Calculated properties

orthorhombic FeAsO₄ in Pmn2₁, no. 31, tin incorporated on the iron sublattice, 1 in 4 / PBEsol+DMFT (remark: not the ground state) / largest lasting moment of a d shell in the paramagnet: 4.760 μB / largest instantaneous moment of a d shell: 4.783 μB
cubic RhMnHf₂ (110) surface in Fm-3m, no. 225, 4.5 Å film / PBEsol+DMFT / largest lasting moment of a d shell in the paramagnet: 1.704 μB / largest instantaneous moment of a d shell: 2.515 μB / mass enhancement of the quasiparticles: 2.401
L10 PtCo, beryllium incorporated on the platinum sublattice, 1 in 16 / PBEsol+DMFT / largest lasting moment of a d shell in the paramagnet: 1.398 μB / largest instantaneous moment of a d shell: 1.845 μB
tetragonal CuLuAs₂ in P4/nmm, no. 129, manganese incorporated on the copper sublattice, 1 in 8 / PBEsol+DMFT / largest lasting moment of a d shell in the paramagnet: 3.728 μB / largest instantaneous moment of a d shell: 3.850 μB
Sc2Mn3Fe in P63/mmc, neutral Sc-on-Fe antisite, 36-atom cell / PBEsol+DMFT / largest lasting moment of a d shell in the paramagnet: 0.788 μB / largest instantaneous moment of a d shell: 2.243 μB
cubic Co₄FeHf in F-43m, no. 216, aluminum incorporated on the cobalt sublattice, 1 in 16 / PBEsol+DMFT / largest lasting moment of a d shell in the paramagnet: 2.548 μB / largest instantaneous moment of a d shell: 2.762 μB
orthorhombic Ga₆Co₅Mn in Immm, no. 71, neutral manganese on the cobalt site (site 1 of 3), 24-atom cell / PBEsol+DMFT / largest lasting moment of a d shell in the paramagnet: 1.759 μB / largest instantaneous moment of a d shell: 2.485 μB
cubic Fe₄MnW in F-43m, no. 216, neutral tungsten vacancy, 24-atom cell / PBEsol+DMFT / largest lasting moment of a d shell in the paramagnet: 3.493 μB / largest instantaneous moment of a d shell: 3.675 μB